{"compound": "WTcIr2", "space_group": "Cmcm, #63", "method": "r2SCAN", "optical reflectivity R at 450 nm [%]": 61, "optical reflectivity R at 550 nm [%]": 57, "optical reflectivity R at 633 nm [%]": 55, "optical reflectivity R at 650 nm [%]": 55}